Simulation summary

[r2SCAN meta-GGA] dihafnium sulfide in P-3m1, No. 164: formation energy = -1.2 eV atom⁻¹
[MACE-MPA-0 (machine-learned potential)] NiCu3La6 in Amm2, No. 38: formation energy = -0.1 eV atom⁻¹
[DFT-LDA] Ni3Mg2Si Laves phase: formation energy = -0.5 eV atom⁻¹
[r2SCAN+D3(BJ)-ATM] ScKTe2 in R-3m, No. 166: formation energy = -1.5 eV atom⁻¹
[DFT-LDA] Au2Nb5Ta3 in Amm2, No. 38 (remark: doubtful: it includes the strain energy of another functional's geometry): formation energy = -0.1 eV atom⁻¹
[DFT (PBEsol)] Sc5CuS8 in F-43m: formation energy = -1.8 eV atom⁻¹
[DFT (PBEsol)] KNa2Au3SbP in R3m: formation energy = -0.4 eV atom⁻¹
[HSE06 hybrid DFT] CdMn4Nb in F-43m, No. 216: formation energy = 0.2 eV atom⁻¹
[HSE06 hybrid DFT] NbVC in P21/m: formation energy = -0.6 eV atom⁻¹
[DFT (PBEsol)] Mg2Hg2STe3 in Pmm2: formation energy = -0.5 eV atom⁻¹
[r2SCAN meta-GGA] V3Hf3C5N in P4/mmm, No. 123: formation energy = -0.8 eV atom⁻¹
[SevenNet-l3i5 (machine-learned potential)] Hf3TiC2N2 in P-6m2: formation energy = -1.2 eV atom⁻¹
[WC] scandium orthoarsenate in P21/c, No. 14 (remark: doubtful: it includes the strain energy of another functional's geometry): formation energy = -2.3 eV atom⁻¹
[HSE06 hybrid DFT] scandium orthoniobate in I41/a, No. 88: formation energy = -3.2 eV atom⁻¹
[HSE06 hybrid DFT] Ga2AsSb in P3m1: formation energy = -0.3 eV atom⁻¹
[rVV10] Pt3Te5Se in R3: formation energy = -0.3 eV atom⁻¹
[MS-B86bl] SrIrSi in P4/nmm: formation energy = -0.7 eV atom⁻¹
[WC] SrPH in R3m, No. 160: formation energy = -0.8 eV atom⁻¹
[rev-vdW-DF2] magnesium germanium diarsenide in Pna21, No. 33 (remark: doubtful: it includes the strain energy of another functional's geometry): formation energy = -0.2 eV atom⁻¹
[DFT (PBEsol)] rubidium iodate in R3m, No. 160: formation energy = -1.1 eV atom⁻¹
[r2SCAN meta-GGA] calcium nickel nitride in P42/mmc, No. 131: formation energy = -0.8 eV atom⁻¹
[DFT (PBEsol)] TiWNb2Si4 in Pmm2, No. 25: formation energy = -0.4 eV atom⁻¹
[PET-OMAD-S+D3(BJ) (machine-learned potential)] TiHfS4 in P2/m, No. 10: formation energy = -1.6 eV atom⁻¹
[SevenNet-l3i5 (machine-learned potential)] Y3SiC in Pm-3m: formation energy = -0.5 eV atom⁻¹